r2SCAN+rVV10 run on K₄HgBi₂ in R-3m finished: V_zz at the Hg nucleus = -58.7 ×10²¹ V/m², asymmetry parameter η of the Hg EFG tensor = 0.00, unsigned quadrupole coupling constant (QCC) of Hg = 550 MHz, highest zero-field quadrupole resonance frequency of the Hg nuclei = 275 MHz